Simulation summary

- In-Ga-Zn oxide (amorphous, 2:1:1 metal atomic ratio), H atom (neighbours Zn at 1.61 Å (which has 3 O), Zn at 1.73 Å (3 O); nearest O at 2.55 and 2.75 Å) at interstitial H (charge -1; as H on metal; nearest metals Zn at 1.6 Å, Zn at 1.7 Å, In at 2.6 Å, Ga at 2.9 Å and Zn at 3.2 Å): LAK on r²SCAN geometries (remark: such values missed their lab check, which had only other elements; a learned potential made the glass; usually not the lowest form at this charge; includes a lasting rearrangement of the glass) ²H quadrupolar coupling constant (C_Q) 0.060 MHz, η (EFG) 0.64
- In-Ga-Zn oxide (amorphous, 5:1:3 metal atomic ratio), O atom (bonded to 2 In and 1 Ga; 2.66 Å from the defect) at an O vacancy holding one H (charge +1; as H on metal; the missing O was bonded to 3 In and 1 Ga; nearest metals Ga at 1.8 Å, In at 2.2 Å, In at 2.3 Å, In at 2.3 Å and In at 3.4 Å): LAK on r²SCAN geometries (remark: such values missed their lab check; a learned potential made the glass) ¹⁷O quadrupolar coupling constant C_Q 3.46 MHz
- gaseous hexacarbonylmolybdenum (Mo(CO)6), O atom (bonded to C; one of 6 alike), isolated molecule: r²SCAN+rVV10 d_O-C 1.14 Å
- reaction TiCpCl2* → TiCpCl* + Cl* on N/Ti-terminated TiN(100): harmonic transition-state theory on r²SCAN+rVV10//rev-vdW-DF2 (remark: the same calculation in rev-vdW-DF2 missed its lab check on barriers) 200 °C forward rate constant, log10(k/s⁻¹) 5.7, 300 °C forward rate constant, log10(k/s⁻¹) 6.9, 400 °C forward rate constant, log10(k/s⁻¹) 7.8, log10(k$_{rev}$/s⁻¹) at 300 °C, per site at unit coverages 10.5
- one N atom replacing one O atom in a-InGaZnO$_{4}$ at a reduced density of 5.53 g/cm³, original O-site coordination: 1 Ga + 3 In at 1.87, 2.11, 2.24 and 2.42 Å, respectively: HISS (remark: a learned potential made the glass; not checked against measurements, and a related check on crystals missed; one site in one model) energy of the oxygen vacancy filling reaction with half a molecule of N$_{2}$ (defect charge 0 unfilled and -1 filled, Fermi level at the conduction band minimum, negative if favoured) -0.27 eV, energy of the oxygen vacancy filling reaction with half a molecule of N$_{2}$ (defect charge +2 unfilled and -1 filled, Fermi level at the conduction band minimum, negative if favoured) -1.25 eV
- F⁻ + WF$_{2}$(NH$_{2}$)⁺ ion-pair channel of gas-phase WF$_{3}$(NH$_{2}$) under electron impact: r²SCAN-D4//ωB97X-D3(BJ) (remark: not checked against measurements; a ground state's spin is unsure) thermochemical threshold at 0 K 9.64 eV
- hydrogen transfer from adsorbed BH$_{2}$N(C(CH$_{3}$)(NCH$_{3}$))(CH$_{3}$) to the Ru(10$\bar{1}$5) surface leaving adsorbed BHN(C(CH$_{3}$)(NCH$_{3}$))(CH$_{3}$): harmonic transition-state theory on rev-vdW-DF2 (remark: this method missed its lab check on barriers) 200 °C forward rate constant, log10(k/s⁻¹) 12.3, 300 °C forward rate constant, log10(k/s⁻¹) 12.4, 400 °C forward rate constant, log10(k/s⁻¹) 12.5, base-10 logarithm of the reactive sticking coefficient at 300 °C 0.0
- the aqueous equilibrium [Hf(H3SiO4)(OH)3(H2O)2] ⇌ [Hf(H3SiO4)(OH)4(H2O)]⁻ + H⁺, ligand, in any protonation state: silicate: ωB97M-V/SMD//B3LYP-D4 with 12 explicit outer waters (remark: this method missed its lab check; the method's mean absolute error on like measurements is 1.6 log units) acid dissociation constant (pKa) at 25 °C 5.2, standard molar Gibbs energy of reaction at 25 °C 29.9 kJ/mol
- MoO$_{2}$I* → MoO$_{2}$* + I* on Mo(110): harmonic transition-state theory on RPBE//rev-vdW-DF2 (remark: a bond is so stretched that an adsorbate may be little more than its pieces) 200 °C forward rate constant, log10(k/s⁻¹) 11.5, 300 °C forward rate constant, log10(k/s⁻¹) 11.6, 400 °C forward rate constant, log10(k/s⁻¹) 11.7
- reaction RuBr(CO)$_{3}$⁺(g) → Ru(CO)$_{3}$⁺(g) + Br(g): ωB97M-V//ωB97X-D3(BJ) (remark: not checked against measurements) dissociation energy at 0 K 2.24 eV
- one Pt atom filling a single Ta vacancy 1.3 Å beneath the Al-terminated (110) facet of Al$_{3}$Ta: r²SCAN+rVV10 on rescaled rev-vdW-DF2 geometries (remark: the same calculation in rev-vdW-DF2 missed its lab check on pure metals) formation energy of substitutional Pt on the Ta site (referenced to the elemental solids) -0.01 eV, segregation energy E$_{seg}$ with respect to the same type of site at a depth of 4.0 Å (negative if this site is favoured) 0.04 eV
- 4H-SiC, sulfur incorporated on the silicon sublattice, k configuration on the Si sublattice, M(q = +2) = 0 μ_B, M(q = +1) = 1 μ_B: r2SCAN meta-GGA (remark: the same atoms are lower as another defect; such values missed their lab check) reorganisation energy λ for q = +2, starting at the q = +1 equilibrium geometry 1.15 eV, HR factor, q = +2, starting at the q = +1 geometry 16, energy of the effective phonon mode at charge +2, 1D configuration coordinate for the +2/+1 transition 70 meV, energy of the effective phonon mode at charge +1, 1D configuration coordinate for the +2/+1 transition 47 meV
- the reaction CH3NH2* → CH2NH2* + H* on Al-terminated Al3Ti(110): r²SCAN+rVV10//rev-vdW-DF2 (remark: not checked against measurements) energy change of the surface reaction, each species adsorbed on its own 0.41 eV
- intermediate in the aqueous cleavage of the Hf-N bond of Hf(NH2)3-NHHf(NH2)3 (a cluster model of a nitrogen-rich nitride of Hf) by HCl, 3 further explicit waters, etchant at 1 mol/L, its parts already together, a path on which the metal first binds the new group; at this point: with the bond whole and a new group other than water on the metal: B3LYP-D4/C-PCM Hf-N bond distance (bond to the leaving group) 2.280 Å
- Si$_{0.5}$Ge$_{0.5}$(100) with each Si–Ge dimer capped by OH at Si and H at Ge, alternating sides along the row, etch step (*Ge)(*GeH)(*Si)Si(OH) + HF(g) + H2O(g) → (*GeH)(*Si)SiF(OH) + *GeH + H2O(g) (HF breaking the Si-Ge back bond, with H2O as the proton's relay), reactant geometry at Si: r(Si–O) = 1.66, r(Si–Si) = 2.36, r(Si–Ge) = 2.39 and 2.47 Å, scissile bond 2.39 Å, A$_{cell}$ = 1.22 nm²: RPBE//r²SCAN+rVV10 (remark: not checked against measurements; one random arrangement of the alloy) combined adsorption energy E$_{ads}$ of both molecules in the pre-reaction complex (negative if favourable) -0.65 eV, overall reaction energy (isolated reactants to isolated products) -0.17 eV, ΔE$_{rxn}$ from isolated reactants to adsorbed products (before desorption) -0.25 eV, desorption energy E$_{des}$ of the volatile product 0.07 eV
- Cl⁻ + ReO⁺ ion-pair channel of gas-phase ReOCl under electron impact: r²SCAN-D4//ωB97X-D3(BJ) (remark: not checked against measurements; a ground state's spin is unsure) thermochemical threshold at 0 K 9.73 eV
- Br-covered Pt(111) at a coverage of 5.0 Br atoms/nm², starting from the clean surface, reaction 1/2 Br2(g) → Br(surface), 0.80 nm² surface cell: RPBE//r²SCAN+rVV10 (remark: r2SCAN+rVV10 missed its lab check; r2SCAN+rVV10's magnetism here may be an artefact) average reaction energy from zero to this coverage -0.84 eV, mean reaction energy between 3.7 nm⁻² and this coverage -0.80 eV
- an isolated pair of neutral Mn and Se atoms, lowest electronic state found, relative to the separate atoms: scalar-relativistic r²SCAN (remark: not checked against measurements) interatomic potential at 0.25 Å 8922.8 eV, interatomic potential at 0.3 Å 5831.5 eV, interatomic potential at 0.35 Å 4010.9 eV, interatomic potential at 0.4 Å 2714.3 eV, interatomic potential at 0.45 Å 1891.1 eV, interatomic potential at 0.5 Å 1361.8 eV
- dissociation of Si(O)HBr⁻ into SiHBr and O⁻ in the gas phase: ωB97M-V//ωB97X-D3(BJ) (remark: not checked against measurements) dissociation energy at 0 K 5.79 eV
- Zr2Be17 in R-3m, r2SCAN structure: r²SCAN + Boltzmann transport with a constant mean free path (remark: this method missed its lab check; the bands' parts of the mean Hall coefficient nearly cancel, so unequal scattering could change even its sign) ordinary Hall coefficient for B ∥ a and ω$_{cτ}$ ≪ 1 at 295 K (R$_{H}$ < 0 for electrons) 1.05 ×10⁻¹⁰ m³/C, low-field ordinary Hall coeff. (295 K, B ∥ c, n-type negative) 0.935 ×10⁻¹⁰ m³/C, ordinary Hall coefficient R$_{0}$ in the weak-field limit at 295 K, averaged over directions (negative for electron-like carriers) 1.01 ×10⁻¹⁰ m³/C
- α-quartz SiO2 in P3221, Al on Si's site next to interstitial Cu, charge -1, spin 1/2, about C2 symmetry, nucleus: Cu with 2 O at 2.07 Å and 1 Si at 2.30 Å, part of the defect and with the most spin: DD-PBE0 on HSE06 geometries (remark: transition-metal guests' couplings missed their lab check; this charge is never the stable one; much of the isotropic part may be the PAW potential's error; the orbital term is left out, and may be large) copper-63 isotropic hyperfine parameter 3049 MHz
- gaseous LuF, name: lutetium monofluoride: ωB97M-V//ωB97X-D3(BJ) Lu(6s) character of the hole left by vertical ionisation 90 %, share of the vertical-ionization hole orbital not accounted for by the isolated atoms' occupied shells 5 %, √⟨r²⟩ of the orbital emptied upon vertical ionization 2.0 Å
- gas-phase ion-pair formation e⁻ + BMe(OMe) → BMe⁺ + OCH3⁻ + e⁻: B2GP-PLYP-D3(BJ)//ωB97X-D3(BJ) (remark: not checked against measurements) thermochemical threshold at 0 K 11.89 eV
- homogeneous gas reaction MoO$_{2}$I$_{2}$ + Si$_{2}$H$_{6}$ → MoO(SiH$_{3}$O)(SiH$_{3}$)I$_{2}$ (addition route): PW6B95-D3(BJ)//ωB97X-D3(BJ) (remark: not checked against measurements) ΔH of reaction at 298 K -78.1 kJ/mol